Simulation summary

formula	system	method	remark	vacuum-level difference ΔE<sub>vac</sub> between the two sides (absolute value) [eV]
freestanding HfO<sub>2</sub> membrane with (010) faces and 6 cation layers, derived from the monoclinic P21/c polymorph	each surface carrying 1 added HF per 26 Å²	PBEsol on r2SCAN+rVV10 geometries	not checked against measurements; sensitive to the arrangement of H	0.00